[r2SCAN+rVV10] isolated Ir adatom on Al(111) (remark: the adatom is metastable, as it's lower once it enters or rearranges the surface): distance to the nearest Al atom (at its lowest site) = 2.30 Å, height above the clean surface's outermost atom (at its lowest site) = 1.44 Å, magnitude of its Hirshfeld spin moment (at its lowest site) = 0.00 μB
[r2SCAN+rVV10] a single Cu adatom on one layer of pseudomorphic Al on Ru(0001) (remark: the added element's arrangement is assumed): distance to the nearest Al atom (at its lowest site) = 2.37 Å, height above the clean surface's outermost atom (at its lowest site) = 1.72 Å, magnitude of its Hirshfeld spin moment (at its lowest site) = 0.00 μB, energy in the hcp hollow less that in the fcc hollow = -0.014 eV
[r2SCAN+rVV10] single Ru adatom on Cu(100) with 0.25 ML Al substituted into the top layer (remark: the added element's arrangement is assumed): distance to the nearest Al atom (at its lowest site) = 2.42 Å, height above the clean surface's outermost atom (at its lowest site) = 1.59 Å, Bader charge (at its lowest site) = -0.56 e, magnitude of its Hirshfeld spin moment (at its lowest site) = 1.96 μB
[r2SCAN+rVV10] Ir adatom (single) on Ir(111), top layer Ir_3Al in composition (remark: the added element's arrangement is assumed): distance to the nearest Al atom (at its lowest site) = 2.38 Å, height above the clean surface's outermost atom (at its lowest site) = 1.62 Å, Bader charge (at its lowest site) = -0.62 e, magnitude of its Hirshfeld spin moment (at its lowest site) = 0.55 μB